Q: What does r²SCAN+rVV10 give for monoclinic Sn(TeO<sub>3</sub>)<sub>2</sub> [P2<sub>1</sub>/c]?
A: The mass density is 5.52 g/cc, the energy above the lowest-energy combination of other phases is 34 meV atom⁻¹ and the atomisation energy per atom is 4.19 eV/atom.

Task: estimate the r²SCAN+rVV10 result for K4(O2)F2 [C2/m].
Answer: mass density 2.59 g/cc, energy above the lowest-energy combination of other phases 36 meV atom⁻¹ and atomisation energy per atom 3.46 eV/atom

Q: What does r2SCAN give for orthorhombic ZnPt<sub>3</sub>O<sub>7</sub> [Pmn2<sub>1</sub>]?
A: The mass density is 9.64 g/cc and the atomisation energy per atom is 4.25 eV/atom.

Q: What does r2SCAN give for orthorhombic Co<sub>3</sub>Ni<sub>2</sub>Pt [Cmmm]?
A: The mass density is 11.69 g/cc, the energy above the lowest-energy combination of other phases is 24 meV atom⁻¹, the atomisation energy per atom is 4.92 eV/atom and the density of states at the Fermi level is 0.64 per eV per atom.

Task: estimate the r2SCAN result for hexagonal BaCuAg [P-6m2].
Answer: mass density 6.26 g/cc, energy above the lowest-energy combination of other phases 52 meV atom⁻¹, atomisation energy per atom 3.06 eV/atom and density of states at the Fermi level 0.38 per eV per atom

Task: estimate the r²SCAN+rVV10 result for Sr4Bi3I [Im-3m].
Answer: mass density 6.55 g/cc, atomisation energy per atom 3.22 eV/atom and density of states at the Fermi level 0.422 per eV per atom

Task: estimate the r²SCAN+U result for Ac2CuO4 [P4/nmm].
Answer: mass density 9.04 g/cc and energy above the lowest-energy combination of other phases 24 meV atom⁻¹

Task: estimate the r²SCAN+rVV10 result for rhombohedral iron(III) oxyhydroxide [R3m].
Answer: mass density 3.99 g/cc, energy above the lowest-energy combination of other phases 67 meV atom⁻¹ and atomisation energy per atom 4.66 eV/atom
In experiments on FeO(OH) (goethite, Pnma), the density is 4.2 g/cm³ (specific gravity of mineral).

Task: estimate the r2SCAN result for monoclinic CaY<sub>3</sub>O<sub>2</sub>N<sub>2</sub> [C2/m].
Answer: mass density 5.35 g/cc, atomisation energy per atom 6.29 eV/atom and density of states at the Fermi level 0.163 per eV per atom

Q: What does r2SCAN give for orthorhombic Li<sub>7</sub>Si<sub>2</sub>B<sub>18</sub> [Amm2]?
A: The mass density is 1.97 g/cc, the energy above the lowest-energy combination of other phases is 93 meV atom⁻¹, the atomisation energy per atom is 5.05 eV/atom and the density of states at the Fermi level is 0.09 per eV per atom.

Task: estimate the r2SCAN result for rhombohedral MgPtAs<sub>6</sub> [R-3].
Answer: mass density 6.57 g/cc, energy above the lowest-energy combination of other phases 388 meV atom⁻¹, atomisation energy per atom 3.10 eV/atom and density of states at the Fermi level 0.42 per eV per atom

Q: What does vdW-DF-cx give for orthorhombic SrPoO<sub>3</sub> [Imma]?
A: The mass density is 7.17 g/cc and the energy above the lowest-energy combination of other phases is 27 meV atom⁻¹.

Q: What does r²SCAN+U give for HoCuO3 [Pnma]?
A: The mass density is 8.27 g/cc and the energy above the lowest-energy combination of other phases is 62 meV atom⁻¹.

Q: What does r²SCAN+rVV10 give for rock-salt stannous selenide [Fm-3m]?
A: The mass density is 6.12 g/cc, the energy above the lowest-energy combination of other phases is 38 meV atom⁻¹, the atomisation energy per atom is 3.50 eV/atom and the density of states at the Fermi level is 0.01 per eV per atom.
Experiment gives SnSe (Pnma) a density of 6.18 g/cm³ (theoretical (fully dense) density) and a cohesive energy of 619 kJ/mol (heats of formation).

Task: estimate the r²SCAN+U result for trigonal CaMn(CO<sub>3</sub>)<sub>2</sub> [P-3].
Answer: mass density 2.84 g/cc and energy above the lowest-energy combination of other phases 101 meV atom⁻¹
Experiment gives CaMn(CO3)2 (kutnahorite, R-3) a density of 3.1 g/cm³.

Q: What does r2SCAN give for tetragonal tungsten monoboride?
A: The mass density is 15.63 g/cc, the atomisation energy per atom is 7.46 eV/atom and the density of states at the Fermi level is 0.28 per eV per atom.
In experiments on WB (I41/amd), the density is 16 g/cm³ (α, tetragonal, theoretical density) and the cohesive energy is 7.73 eV per atom (tetragonal, atomization energy from thermochemical data at 298 K).

Task: estimate the r2SCAN result for Ca16Zr6TiSn9N32 [C2/m].
Answer: mass density 5.46 g/cc, energy above the lowest-energy combination of other phases 41 meV atom⁻¹ and atomisation energy per atom 5.04 eV/atom

Task: estimate the r²SCAN+rVV10 result for tetragonal BaCdSi [P4/nmm].
Answer: mass density 5.50 g/cc, energy above the lowest-energy combination of other phases 45 meV atom⁻¹, atomisation energy per atom 3.20 eV/atom and density of states at the Fermi level 0.10 per eV per atom

Q: What does r²SCAN+rVV10 give for cubic Ba<sub>4</sub>HfAs<sub>4</sub> [P-43n]?
A: The mass density is 5.42 g/cc, the energy above the lowest-energy combination of other phases is -44 meV atom⁻¹ and the atomisation energy per atom is 4.46 eV/atom.

Q: What does r2SCAN give for monoclinic LiAg<sub>3</sub>Si<sub>2</sub>P<sub>4</sub> [C2]?
A: The mass density is 4.66 g/cc, the energy above the lowest-energy combination of other phases is 3 meV atom⁻¹ and the atomisation energy per atom is 3.55 eV/atom.

Q: What does r2SCAN give for orthorhombic ScGeSi [Cmcm]?
A: The mass density is 4.58 g/cc, the energy above the lowest-energy combination of other phases is 76 meV atom⁻¹ and the density of states at the Fermi level is 0.38 per eV per atom.

Task: estimate the r²SCAN+rVV10 result for Hg2Zn3Se5 [C2].
Answer: mass density 6.65 g/cc, energy above the lowest-energy combination of other phases 16 meV atom⁻¹ and atomisation energy per atom 2.59 eV/atom

Q: What does r²SCAN+rVV10 give for orthorhombic TlBa<sub>2</sub>PbO<sub>6</sub> [Pmna]?
A: The mass density is 8.31 g/cc, the atomisation energy per atom is 4.48 eV/atom and the density of states at the Fermi level is 0.277 per eV per atom.

Task: estimate the r2SCAN result for tetragonal Co<sub>4</sub>Mn<sub>19</sub>Se<sub>14</sub> [P-4m2].
Answer: mass density 4.97 g/cc, energy above the lowest-energy combination of other phases 63 meV atom⁻¹, atomisation energy per atom 3.82 eV/atom and density of states at the Fermi level 0.03 per eV per atom